* CuAuRb2Te2 [C2/m]: SOGGA11 (remark: without LO-TO splitting) maximum zone-center phonon frequency (no LO-TO splitting) 252 cm-1